Computed values

With r²SCAN, we obtain for hexagonal Ti5Sn3 in P6_3/mcm, #193 (absolute temperature 600 K) (remark: metallic, and in good metals electrons carry most of the heat; the lattice part leaves out scattering by electrons, so may be too high) a lattice thermal conductivity of 3.0 W/(m K), an isotopically pure lattice thermal conductivity of 3.0 W/(m K), a lattice thermal conductivity in 100 nm grains of 2.5 W/(m K), a lattice thermal diffusivity of 1.4 mm²/s, an isochoric heat capacity of 2.14 MJ/(m³ K) and a heat capacity weighted anharmonic linewidth percent of frequency of 1.7. Calculations on Mg2OS in Pmmn (at 300 K) with r²SCAN yield a lattice thermal conductivity of 8.8 W/(m K), an isotopically pure lattice thermal conductivity of 9.1 W/(m K), a lattice thermal conductivity in 100 nm grains of 6.7 W/(m K), a lattice thermal diffusivity of 3.6 mm²/s, an isochoric heat capacity of 2.44 MJ/(m³ K) and a heat capacity weighted anharmonic linewidth percent of frequency of 1.7.